Computed values

[transition-state theory on HSE06-D3(BJ)//r2SCAN+rVV10 with a ωB97M-V cluster correction] slab of Si0.5Ge0.5(100) with OH and H bonded to the Si and Ge atoms of each dimer, respectively, on alternating sides of the row, etch step (*Ge)(*GeH)(*Si)Si(OH) + HF(g) + HF(g) → (*Ge)(*Si)SiF(OH) + *GeH2 + HF(g) (HF breaking the Si-Ge dimer bond, with a second HF as the proton's relay), target Si bound before the step to O at 1.66 Å, another Si at 2.36 Å and two Ge neighbours at 2.40 and 2.46 Å, 2.46 Å bond severed, in-plane cell area 1.22 nm² (remark: r2SCAN+rVV10 missed its lab check on barriers; one random arrangement of the alloy): log base 10 of the per-second reaction rate constant of the adsorbed species at 25 °C = -12.3, log base 10 of the per-second reaction rate constant of the adsorbed species at 250 °C = -1.7, log base 10 of the per-second reaction rate constant of the adsorbed species at 600 °C = 3.9
[non-spin-polarized r2SCAN+rVV10//rev-vdW-DF2 in VASP] decomposition of *Al(C2H5)2F to *Al(C2H5)F and *C2H5 over RuAl(100) (remark: the same calculation in rev-vdW-DF2 missed its lab check; these minima needn't be the lowest): ETS − E_min, with min the local minimum just before the transition state = 1.167 eV, reverse activation barrier from the local minimum immediately after the transition state = 0.059 eV
[PBE0-D3(BJ)//ωB97X-D3(BJ)] gaseous VCp, name: (cyclopentadienyl)vanadium (remark: not checked against measurements; a ground state's spin is unsure): adiabatic electron affinity (AEA) = 0.40 eV, vertical electron detachment energy of the anion = 0.38 eV
[a collision-limit estimate on ωB97M(2)//PBE0-D3(BJ)] gas-phase reaction SiMe3(O2CH) → SiMe3 + O2CH (remark: not checked against measurements): maximum possible log10 k∞ at 200 °C, k∞ in s⁻¹ = -38.9, maximum possible log10 k∞ at 300 °C, k∞ in s⁻¹ = -28.8, maximum possible log10 k∞ at 400 °C, k∞ in s⁻¹ = -21.7
[rev-vdW-DF2] reaction CH2CCH* → CH2* + CHC* on Si-terminated MnP-type RhSi(011) (axes b < a < c): transition-state C–C bond length for the bond being broken = 2.01 Å, TS imaginary mode frequency with a frozen slab (absolute value) = 381 cm^-1, net Bader charge of the adsorbate at the transition state = -1.48 e, zero-point vibrational energy correction to the forward reaction barrier = -0.10 eV
[r2SCAN-D4//ωB97X-D3(BJ)] gas-phase dissociation Ru(Me-amd)(CO)2 → Ru(CO)2 + Me-amd, Me-amd: N,N'-dimethylacetamidinato (remark: not checked against measurements): 0 K bond dissociation energy = 3.91 eV
[DFT-HSE06] wurtzite ZnO with Li on 25% of the cation sites and Sc on 25% of the cation sites, stress-free, one quasi-random Zn24Li12Sc12O48 cell, single domain (remark: the same calculation in r2SCAN+rVV10 missed its lab check; uncertain, as one strain is very soft): d33 = 85.2 pm/V, d31 = -33.3 pm/V, d15 = -4.2 pm/V
[harmonic transition-state theory on RPBE//rev-vdW-DF2] reaction TiCp(NH)Cl2* → Ti(HCl)CpNCl* on N/Ti-terminated TiN(100) (remark: only an estimate, as no saddle converged): lg(k_fwd/s⁻¹) at 200 °C = -15.7, lg(k_fwd/s⁻¹) at 300 °C = -10.5, lg(k_fwd/s⁻¹) at 400 °C = -6.9, log10(k_−1/s⁻¹), reverse step, T = 300 °C = 8.7
[r2SCAN+rVV10] Si(111):H with one H on every atop site, band of the skeletal bend at Mo bonded to Cl, two O and Si (mixed with the motion of the slab's own bonds; Mo-Cl stretch of Cl bonded to Mo; one mode per cell) at the reacting site after the step Si-H* + MoO2Cl2 → Si-MoO2Cl* + HCl, simulation cell of 1.2 nm² (remark: the product may have lower forms; less sure, as it couples to atoms that were held): harmonic vibrational frequency = 321 cm^-1, ω_harm (D in place of H) = 321 cm^-1
[ωB97X-D3(BJ)] gaseous GaCl2⁺, singlet, cation of: gallium dichloride: ZPE = 0.080 eV
[B2GP-PLYP-D3(BJ)//ωB97X-D3(BJ)] the gas-phase dissociative electron attachment e⁻ + SnH2I → SnH2 + I⁻ (remark: not checked against measurements): thermochemical reaction threshold ΔE(0 K) = -1.16 eV
[LAK on r2SCAN geometries] amorphous InGaZnO4 (cooled at 3 K/ps), Zn atom (bonded to 4 O; 3.49 Å from the defect) at interstitial H (charge -1; as a hydroxyl; nearest metals Ga at 2.2 Å, In at 2.5 Å, Zn at 2.6 Å, Ga at 2.7 Å and Ga at 2.8 Å) (remark: such values missed their lab check; a learned potential made the glass; it may ionize in a larger cell; metals trap two of the electrons, and in HSE06 such forms are almost never as stable as charge +1; includes a lasting rearrangement of the glass; the sign means little, as η is near 1): zinc-67 quadrupolar coupling C_Q = 31.1 MHz
[HSE06 ΔSCF on r2SCAN geometries] cubic In2O3, Si_In-Si_In, charge +2, on the In site with 6 O at 2.13 to 2.23 Å, atom: Si with 4 O at 1.65 to 1.69 Å, part of the defect (remark: such values missed their lab check; the frozen core may make Si's shifts 10 to 20% too large): Si 2p core-level shift with respect to Si_In in the +1 charge state = -0.34 eV
[r2SCAN on HSE06 geometries] 4H-SiC, Va_Si-Va_C, 4H polytype, charge -3, spin 1/2, on the hexagonal site of C and the quasi-cubic site of Si, about Cs symmetry, nucleus: C with 4 Si at 1.87 to 1.91 Å, 1.87 Å from the atom with the most spin: local spin population from Voronoi analysis = 0.031 electrons
[r2SCAN-D4//PBE0-D3(BJ)] the gas-phase reaction TiCl3(NH2) → TiCl3 + NH2 (remark: not checked against measurements): reaction enthalpy for bond cleavage at 298 K = 341.3 kJ/mol
[scalar-relativistic MP2] sodium–selenium neutral-atom pair in isolation, lowest-energy state found, with respect to the isolated atoms (remark: not checked against measurements): E_int at R = 0.5 Å = 763.5 eV, E_int at R = 0.6 Å = 448.5 eV, E_int at R = 0.7 Å = 264.6 eV, E_int at R = 0.8 Å = 156.5 eV, E_int at R = 0.9 Å = 95.28 eV, E_int at R = 1 Å = 60.24 eV
[DFT-PBEsol] perovskite SrTiO3 with 5 Hf for Ti in 8 formula units, one quasi-random cell, stress-free, space group P1, pseudocubic axes a ≤ b ≤ c (remark: not checked against measurements; the cell is polar, so this may be a frozen ferroelectric's response; omits the quantum motion that keeps real SrTiO3 non-polar; includes local shifts around the defects): ionic dipole moment per unit volume from formal charges = 8.0 μC/cm2
[ωB97X-D3(BJ)] transition state of the gas-phase reaction Ru(C2H5)Cp(CO)2 + B(OH)(OSiH3)2 → Ru(OB(OSiH3)2)Cp(CO)2 + C2H6, singlet path, step 1 of 2; second reactant: a molecular model of boron's hydroxyl; surface modeled: silica: H–C separation for the bond created by the reaction = 1.25 Å, Mayer bond order for the hydrogen–carbon bond established in the course of the reaction = 0.52
[rev-vdW-DF2 with HSE06 band edges] ZrO2 [P42/nmc], interstitial F, with the pure elements as reservoirs (remark: a lower state may be missing; not checked against measurements): formation energy (EF = Eg/2) = -1.47 eV, stable charge state q at midgap EF = -1 e
[r2SCAN+rVV10//rev-vdW-DF2] surface reaction CH2CN_ads → CHCN_ads + H_ads on single-crystal Ni(111) (remark: not checked against measurements): reaction energy at infinite separation of the adsorbed species = 0.16 eV
[HISS] oxygen vacancy near the a-ZrO2/a-Al2O3 interface, interface 1, depth 4.2 Å into a-ZrO2, 3 zirconium neighbors (remark: one site in one model; shallow levels aren't counted; a nearby site is lower; a lower state of another sort isn't counted; a lower structure may be missing): preferred charge state for a Fermi level at the valence band top of amorphous ZrO2 = 2 e, most stable charge state when EF lies at the CBM of a-ZrO2 = -2 e
[rev-vdW-DF2 with spin-orbit coupling] parallel-stacked bilayer WSe2 in AbA BcB registry, under +4% biaxial strain, stacking listed bottom to top, anions in uppercase (remark: not checked against measurements): valence band splitting at the K point (top two bands) = 77 meV, change in average atomic-site electrostatic potential from the bottom layer to the top layer = -66.6 mV
[HSE06 (partly with r2SCAN force constants) + T-matrix and Boltzmann transport] wurtzite AlN [P6_3mc], In_Al, neutral, defect concentration 1 × 10²⁰ cm⁻³ (remark: the same calculation in r2SCAN missed its lab check): in-plane (⊥ c) lattice thermal conductivity at 300 K = 138 W m-1 K-1, κL ∥ c at 300 K = 140 W m-1 K-1
[r2SCAN+rVV10] perovskite-phase SrSnO3, film orientation: (001), biaxial strain: -1%, SG: P21/m (remark: not checked against measurements): O contribution to the valence band maximum = 0.95, O weight at the conduction band minimum (CBM) = 0.48, Sn weight at the conduction band minimum (CBM) = 0.47
[transition-state theory on rev-vdW-DF2//r2SCAN+rVV10] amorphous Ta2O5 with 4.7 OH per nm², (1-ethyl-1,4-cyclohexadiene)(ethylbenzene)ruthenium adsorbed, 1.27 nm² cell (remark: not checked against measurements; one patch of a glass that a learned potential made; the slab has a lower form): Arrhenius parameter Ea of molecular desorption at 250 °C = 1.13 eV, log10 of the first-order rate constant for molecular desorption in s⁻¹ at 150 °C = 5.0, log10 of the first-order rate constant for molecular desorption in s⁻¹ at 250 °C = 7.6, log10 of the first-order rate constant for molecular desorption in s⁻¹ at 350 °C = 9.4, log10 of the first-order rate constant for molecular desorption in s⁻¹ at 450 °C = 10.6
[LDA on r2SCAN+rVV10 geometries] ferroelectric o-phase (Pca21) HfO2 (001) layer between two grounded Ta-terminated TaN (111) contacts, 8-cation-layer film, NaCl-type TaN coherently strained to it, single domain, atomically abrupt interfaces, cubic fluorite as the polarization reference (remark: the same calculation in HSE06 missed its lab check; an electrode reconstructed): φBn at the interface where P points from the electrode into the film = 1.01 eV, electron injection barrier at the electrode to which the polarization points = 1.62 eV, depth of the valence-band maximum below the electrode Fermi level (P away from the interface) = 3.32 eV, EF − EV at the interface that the polarisation points towards = 2.72 eV
[ωB97X-D3(BJ)] gaseous SnH3⁻, singlet, anion of: tin trihydride: ZPE = 0.440 eV
[DFT-PBEsol] Ca and Ti co-doped wurtzite AlN (4.17% and 4.17% of cation sites, respectively), relaxed lattice parameters and positions (zero stress), one Al44Ca2Ti2N48 SQS, no configurational averaging: longitudinal sound velocity v33^D = 10.15 km/s
[r2SCAN+rVV10] silicon-doped wurtzite AlN (6.25% of the cation sites) with 2.08% compensating cation vacancies, (0001) film, -2% epitaxial strain, one Al44Si3N48 SQS supercell: effective coordination number around Al = 4.0, average first-shell bond length of Al = 1.867 Å, effective coordination number around Si = 3.9, average first-shell bond length of Si = 1.749 Å, effective coordination number around N = 3.9, average first-shell bond length of N = 1.857 Å
[DFT-r2SCAN] fcc Cu(111) / 11 atomic planes of Ta-terminated WC-type TaN(0001) / fcc Cu(111) junction, films in order from the bottom, supercell of 4/3/4 surface cells, strained ≤ 0.4% to match, close-packed rows of each film at 30° then 30° to those of the film below, no misorientation between the two leads (remark: this method missed its lab check; an idealized interface; it has moments that may be an artifact): thermodynamic work of adhesion, upper copper on TaN = 3.85 J m⁻²
[CCSD(T)//ωB97X-D3(BJ)] e + SiF(NH2)3 → NH2 + SiF(NH2)2+ + 2e (dissociative ionization, gas phase) (remark: not checked against measurements): thermochemical reaction threshold ΔE(0 K) = 11.24 eV
[DFT (LDA)] zinc blende Al0.67Sc0.33N with La on 2.08% of the cation sites, stress-free, one quasi-random Al31Sc16LaN48 cell (remark: not checked against measurements): energy above the wurtzite phase = 114.7 meV per formula unit